Computed values

Calculations on Cs1 Fe1 I4 [P2_1/c] with r2SCAN+U+rVV10 yield a mean electron mass of 18.00 electron masses.

Calculations on Mg(ClO4)2 [P21/c] with DFT-r2SCAN yield a mean electron mass of 0.69 electron masses.

Calculations on F1 N3 Sr1 [P2_1/m] with DFT-r2SCAN yield a mean electron mass of 1.40 electron masses.

With DFT-r2SCAN, we obtain for Ba2 O28 S8 Si1 [P2_1/c] a mean electron mass of 0.81 electron masses.